We ran SevenNet-l3i5 (machine-learned potential) on Ru3As7P5 in P1 and found that its mean atomic volume is 17.8 A^3/atom.
When MgCu₂GeTe₃Se in No. 8 is calculated with SCAN (remark: doubtful: the gap is so narrow that the bands may be inverted), the average electron effective mass is 0.06 m0.